Compound & Symmetry & Functional & Remark & Result & experiment \\
\hline
La4PdPTe2 & P2/m & r2SCAN+rVV10 & - & average Bader charge of La 1.55 e; average Bader charge of Pd -1.65 e; average Bader charge of P -1.87 e; average Bader charge of Te -1.34 e & - \\
Na3U2VSe6 & C2/m & r2SCAN shifted to the HSE06 gap & - & RI (long-wavelength limit) 2.89; electronic part of the relative permittivity (ε_el) 8.36; refractive index at 589 nm 2.41; double refraction at long wavelengths 1.101; birefringence at 589 nm 0.723; direct absorption edge (α = 1 μm⁻¹) 0.93 eV & - \\
MoF5 & C2/m & r2SCAN+U+rVV10 shifted to the HSE06 gap & - & theoretical energy difference ΔE (absorption onset minus band gap) 1.46 eV; direct absorption edge (α = 10 μm⁻¹) 4.02 eV; direct absorption coefficient at 589 nm 0.00 per μm; ideal PCE at 0.5 μm absorber thickness (direct transitions only) 2.5 % & - \\
clausthalite (PbSe) & - & r2SCAN+rVV10 & - & electron effective mass 0.17 m_e & electron mass 0.3 m_e (average weighted mass) \\
SrRhCuZn & R3m & r²SCAN & - & average Bader charge of Sr 1.36 e; average Bader charge of Rh -1.05 e; average Bader charge of Cu -0.32 e; average Bader charge of Zn 0.01 e & - \\
YScAuIn & F-43m & r²SCAN & - & volume-specific absorption cross-section σ_abs/V of a small sphere in H₂O (400–700 nm) 16 μm²/μm³; volume-specific absorption cross-section σ_abs/V of a small sphere in H₂O (700–1350 nm) 8.3 μm²/μm³ & - \\
Rb2Mn(SO4)2·6H2O & P21/c & r2SCAN+U & - & 44 component of the elastic stiffness tensor in Voigt notation 9.4 GPa; 55 component of the elastic stiffness tensor in Voigt notation 13.3 GPa; 66 component of the elastic stiffness tensor in Voigt notation 6.6 GPa; 15 component of the elastic stiffness tensor in Voigt notation -6.0 GPa; 25 component of the elastic stiffness tensor in Voigt notation 0.8 GPa; 35 component of the elastic stiffness tensor in Voigt notation -3.6 GPa & - \\
Y2Cu2Sn & Immm & r²SCAN & - & DOS(E_F) 0.67 per eV per atom & - \\
Sc12In3Al & P4/mmm & r²SCAN & - & net magnetic moment μ 0.47 μ_B/atom & - \\
Ti6Sn2Sb & P-62m & r²SCAN & - & imaginary dielectric function ε_2 (interband only) at 3 eV 13; imaginary dielectric function ε_2 (interband only) at 5 eV 10 & - \\
WNi3Pd2 & Cmmm & r²SCAN & - & average Bader charge of W 0.98 e; average Bader charge of Ni -0.04 e; average Bader charge of Pd -0.43 e & - \\
HgZnS2 & Pmc21 & r²SCAN & - & bulk-to-shear modulus ratio 2.93; v_l 4.01 km s⁻¹; shear wave velocity 1.94 km s⁻¹; average sound velocity 2.18 km s⁻¹; Θ_D 230 K; minimal lattice thermal conductivity (k_min) 0.55 W m-1 K-1 & - \\
Ba4AuI2Cl & P2/m & r2SCAN+rVV10 & - & enthalpy of formation -1.53 eV atom⁻¹ & - \\
Y3PdIn3Ge2 & P-62m & r²SCAN & - & average volume of yttrium atoms by Bader partitioning 16.9 Å3; average volume of palladium atoms by Bader partitioning 22.9 Å3; average volume of indium atoms by Bader partitioning 23.4 Å3; average volume of germanium atoms by Bader partitioning 28.3 Å3 & - \\
BaSr2Mg2 & P4/mbm & r²SCAN & - & imaginary dielectric function ε_2 (interband only) at 0.5 eV 57; imaginary dielectric function ε_2 (interband only) at 0.75 eV 49; imaginary dielectric function ε_2 (interband only) at 1 eV 27; imaginary dielectric function ε_2 (interband only) at 1.25 eV 18; imaginary dielectric function ε_2 (interband only) at 1.5 eV 12; imaginary dielectric function ε_2 (interband only) at 2 eV 9.1 & - \\
Zr3Ti2Co4 & C2/m & r²SCAN & - & enthalpy of formation -0.16 eV atom⁻¹ & - \\
Rh3CuAl4 & Pmmm & r²SCAN & - & G-modulus 68.9 GPa; Young's modulus E 185 GPa; transverse contraction ratio 0.34; mass density 7.56 g/cm3; bulk modulus B 191 GPa; universal anisotropy 4.4 & - \\
CsScVI6 & P312 & r2SCAN+U+rVV10 & - & electron effective mass 10.00 m_e & - \\
ordered Zr0.5Ti0.5Nb7 & Cmmm & r²SCAN & - & volume-specific absorption cross-section σ_abs/V of a small sphere in H₂O (400–700 nm) 14 μm²/μm³; volume-specific absorption cross-section σ_abs/V of a small sphere in H₂O (700–1350 nm) 3.6 μm²/μm³ & - \\
La8Zn2In & C2/m & r²SCAN & - & theoretical E_gap 0.00 eV & - \\
Li5VO(PO4)2 & Ibam & r2SCAN+U & - & occupation n_3d per V atom 3.2; band center ε_3d − E_VBM of occupied V states -2.47 eV; occupation n_3p per P atom 1.1; band center ε_3p − E_VBM of occupied P states -6.93 eV; occupation n_2p per O atom 5.1; band center ε_2p − E_VBM of occupied O states -4.50 eV & - \\
Na2TiSb2Se6 & C2/m & r2SCAN+rVV10 shifted to the HSE06 gap & - & n (E ∥ b, λ = 589 nm) 1.73; refractive index n_a at 589 nm 1.87; refractive index n for 589 nm light polarised normal to (001) 3.12 & - \\
Y5SiTe5 & C2/m & r2SCAN+rVV10 & - & yttrium 4d density of states at the Fermi energy per eV per yttrium atom 0.41; silicon 3p density of states at the Fermi energy per eV per silicon atom 0.072; tellurium 5s density of states at the Fermi energy per eV per tellurium atom 0.001; tellurium 5p density of states at the Fermi energy per eV per tellurium atom 0.041 & - \\
SrV2O4 & Pmmn & r2SCAN+U & - & occupation n_3d per V atom 3.1; band center ε_3d − E_VBM of occupied V states -2.50 eV; occupation n_2p per O atom 5.1; band center ε_2p − E_VBM of occupied O states -4.28 eV & - \\
LaO(OH) & P21/m & r2SCAN + SOC & - & E_g (r2SCAN+SOC) 4.40 eV & - \\
Gd4ZrO4Se4 & C2/m & r²SCAN & - & electric field gradient V_zz at Zr -18.7 ×10²¹ V/m²; η_Q(Zr) 0.10; Zr NQCC (absolute value) 79.5 MHz; highest ν_NQR(Zr) 23.8 MHz & - \\
YZr2Al6 & P6/mmm & r²SCAN & metallic, and in good metals electrons carry most of the heat & bulk-to-shear modulus ratio 1.33; v_l 6.93 km s⁻¹; shear wave velocity 4.24 km s⁻¹; average sound velocity 4.68 km s⁻¹; Θ_D 524 K; minimal lattice thermal conductivity (k_min) 1.2 W m-1 K-1 & - \\
Ni7Pt4 & P-1 & r²SCAN & - & average volume of nickel atoms by Bader partitioning 10.5 Å3; average volume of platinum atoms by Bader partitioning 16.3 Å3 & - \\
BaNiS2 & Cmcm & r²SCAN & - & average Bader charge of Ba 1.50 e; average Bader charge of Ni 0.51 e; average Bader charge of S -1.00 e & - \\
RuRh & P-6m2 & r²SCAN & - & average volume of ruthenium atoms by Bader partitioning 13.6 Å3; average volume of rhodium atoms by Bader partitioning 13.7 Å3 & - \\
Mg2Pt2Ge & C2/c & r²SCAN & - & unscreened intraband plasma energy 4.65 eV; minimum unscreened plasma energy over polarizations 3.48 eV; lowest plasmon energy 17.01 eV; plasmonic quality factor −ε_1/ε_2 at 633 nm 0.16; α_s (opaque sample) 44 %; visible transmittance T_vis at a film thickness of 10 nm 30 % & - \\
BaCu3 & Pmmn & r²SCAN & - & reflectance at 450 nm 48 %; reflectance at 550 nm 57 %; reflectance at 633 nm 66 %; reflectance at 650 nm 66 % & - \\